First-principles data

We ran RPBE on rescaled r²SCAN geometries on interstitial N paired with Mn substituting for Co in cubic Co [Fm-3m] (108-site supercell, pair separation 1.91 Å, 4 common host neighbors, N coordinated by 5 Co) (remark: not checked against measurements; the functionals find different magnetic states) and found that its binding energy (positive for attraction) is 0.240 eV.

When gaseous MgCp2(OH2) (name: aquabis(cyclopentadienyl)magnesium) is calculated with binary-encounter-Bethe (BEB) theory on G0W0 levels//ωB97X-D3(BJ) (remark: this method missed its lab check), the maximum total ionisation cross section by electron impact is 30.5 Å².

We ran DFT (r2SCAN) on In-site Al with added F close to the a-HfO<sub>2</sub>/a-In<sub>2</sub>O<sub>3</sub> interface (at a depth of 6.7 Å in amorphous In<sub>2</sub>O<sub>3</sub> from interface 1) (remark: one site in one model; a metastable level in HSE06; the glass itself may hold the carrier; includes a wider rearrangement of the stack; the same calculation in HSE06 missed its lab check) and found that its defect level (0/-1) above E<sub>V</sub> of a-In<sub>2</sub>O<sub>3</sub> is 0.63 eV.

When the reaction AlH2(N(CH3)2)* → AlH(N(CH3)2)* + H* on Al-terminated D023-ZrAl3(110) is calculated with rev-vdW-DF2 (remark: this method puts whole depositions too far uphill), the surface reaction energy ΔE, each adsorbate in its own cell is 0.12 eV.

We ran DFT (r2SCAN) on an In atom (bonded to 5 O; 3.17 Å from the defect) at interstitial H (charge -1; as a hydroxyl; nearest metals Ga at 2.4 Å, In at 2.8 Å, In at 3.0 Å, In at 3.2 Å and Ga at 3.2 Å) in amorphous In-Ga-Zn oxide (In:Ga:Zn = 3:2:1) (remark: not checked against measurements; a learned potential made the glass; it may ionize in a larger cell; metals trap two of the electrons, and in HSE06 such forms are almost never as stable as charge +1; includes a lasting rearrangement of the glass; without the cell's charged background, about 0.2 eV higher per unit of positive charge; with the core hole its sign may differ) and found that its initial-state indium 1s core-electron binding energy minus its mean value in the film without defects is 0.18 eV and its In 1s BE shift (initial state only, same atom, defective minus pristine) is 0.17 eV.

We ran rev-vdW-DF2 on the SiH<sub>3</sub>N(CH<sub>3</sub>)<sub>2</sub>* → SiH<sub>2</sub>N(CH<sub>3</sub>)<sub>2</sub>* + H* step on Si-terminated TaSi<sub>2</sub>(10-12) at a CH<sub>3</sub>O precoverage of 7.9 nm⁻² (slab area 1.53 × 10⁻¹⁴ cm² per cell) (remark: this method missed its lab check on clean surfaces' barriers; the surface itself rearranges; the layer rearranges into a lower form than its reference; an adsorbed state may be short-lived; it may split as it lands; the layer has a lower arrangement that the search missed; counts from the reactant's rearranged layer; the top may be too high, as its layer is in a higher form than the reactant's; the search may have missed a lower arrangement of the layer; may include a further rebuilding of the surface) and found that its activation barrier relative to the adsorbed reactant is 1.09 eV.

When the loss of one F atom from adsorbed HfF<sub>3</sub> to the Hf/N-terminated HfN(100) surface, leaving HfF<sub>2</sub>* and F* is calculated with harmonic transition-state theory on RPBE//rev-vdW-DF2, the log10(k<sub>f</sub>/s⁻¹) at 200 °C is -0.5, the log10(k<sub>f</sub>/s⁻¹) at 300 °C is 1.7, the log10(k<sub>f</sub>/s⁻¹) at 400 °C is 3.3 and the log10 of the reverse rate coefficient in s⁻¹ per surface site at 300 °C, for unit coverages of the reacting species is 4.3.

When Cu in an interstitial position in luzonite-type Ga<sub>0.75</sub>Al<sub>0.25</sub>As (ordered alloy) is calculated with DD-RSH-CAM, the distance between Cu and its nearest neighbor As in the +1 charge state is 2.51 Å.

We ran DD-RSH-CAM on As-site Ti in alpha-As<sub>2</sub>Te<sub>3</sub> (4i site, CN = 6 (Te), mean d = 2.87 Å) and found that its distance between Ti and its nearest neighbor Te in the +1 charge state is 2.67 Å, its displacement of Ti from the lattice site in charge state +1 is 0.08 Å, its distance between Ti and its nearest neighbor Te in the 0 charge state is 2.80 Å and its displacement of Ti from the lattice site in charge state 0 is 0.15 Å.

When the gas-phase protolysis Si(CH3)4 + CH3OH → Si(CH3)3(OCH3) + CH4 is calculated with ωB97X-D3(BJ), the reaction entropy change ΔS at 298 K and a pressure of 1 bar is -1.9 J/(mol K) and the change in zero-point energy on reaction is -2.2 kJ mol⁻¹.

We ran rev-vdW-DF2 on an ordered monolayer of the phosphonic acid C11H26NO3P (R-PO(OH)2 → RPO3H* + ½ H2, R = 11-aminoundecyl) on unmodified aluminum (111) (4.84 molecules/nm², 1 per cell) (remark: this kind of calculation missed its lab check; such changes were mostly too negative; a thicker slab binds a little more weakly) and found that its work function difference (coated minus uncoated) is -2.21 eV.

When N-site P neighboring a N monovacancy in α-GaN (M<sub>tot</sub> = 1 μ_B at q = 0, M<sub>tot</sub> = 0 μ_B at q = -1) is calculated with DFT (r2SCAN), the ΔQ (0/-1) is 2.55 amu^½ Å and the largest shift in atomic position between the relaxed 0 and -1 charge states is 0.16 Å.

When a Zn atom (neighbours O at 1.94, 2.01 and 2.04 Å; H at 1.68 Å; nearest metal In at 2.94 Å; 1.68 Å from the defect) at an O vacancy holding one H (charge -1; as H on metal; the missing O was bonded to 3 In and 1 Zn; nearest metals In at 1.7 Å, Zn at 1.7 Å, In at 2.1 Å, In at 2.5 Å and Ga at 3.6 Å) in amorphous InGaZnO<sub>4</sub> (a-InGaZnO<sub>4</sub>) is calculated with r²SCAN ΔSCF (remark: not checked against measurements; a learned potential made the glass; it may ionize in a larger cell; metals trap two of the electrons, and in HSE06 such forms are almost never as stable as charge +1; without the cell's charged background, about 0.2 eV higher per unit of positive charge), the core-electron binding energy shift ΔCEBE of Zn 2p from the Zn mean in the defect-free film is -0.17 eV.

When an O vacancy with 2 N in place of 2 O beside it near the interface of amorphous Al2O3 on β-Ga2O3(-201) (depth 1.1 Å in β-Ga<sub>2</sub>O<sub>3</sub> (from interface 1)) is calculated with hybrid DFT (HSE06) (remark: one site in one model; this method missed its lab check), the charge transition level (CTL) 0/-2 with the β-Ga<sub>2</sub>O<sub>3</sub> VBM set to zero is 3.25 eV.

When Li in an interstitial position in wurtzite InN [P6<sub>3</sub>mc] (Li chemical potential of -0.84 eV relative to its elemental reference) is calculated with r²SCAN with HSE06 band edges (remark: an unsure finite-size correction; a lower state may be missing; not checked against measurements), the defect formation energy at the valence band maximum (q = +1) is -0.83 eV and the formation energy ΔE<sub>f</sub> with the Fermi level at the center of the bandgap is -0.49 eV.

We ran DFT (r2SCAN) on a Zn atom (neighbours O at 1.92, 1.94 and 2.27 Å; H at 1.58 Å; nearest metal Zn at 2.73 Å; 1.58 Å from the defect) at interstitial H (charge -1; as H on metal; nearest metals Zn at 1.6 Å, Zn at 2.0 Å, Zn at 2.7 Å, Zn at 2.9 Å and Zn at 3.0 Å) in gallium zinc oxide (amorphous, 1 Ga per 2 Zn) (remark: not checked against measurements; a learned potential made the glass; usually not the lowest form at this charge; includes a lasting rearrangement of the glass; without the cell's charged background, about 0.2 eV higher per unit of positive charge; with the core hole its sign may differ) and found that its initial-state zinc 1s core-electron binding energy minus its mean value in the film without defects is 0.82 eV and its Zn 1s BE shift (initial state only, same atom, defective minus pristine) is 0.78 eV.